Calculated properties

ωB97M-V/SMD//B3LYP-D4 with no outer waters gives aqueous [Bi(OH)(H2O)5]²⁺ (pentagonal pyramidal, singlet) a Bi–hydroxido Wiberg BO of 0.75, a lowest Bi–OH2 Wiberg bond index of 0.22 and a Bi–H₂O Wiberg bond order (highest value) of 0.24.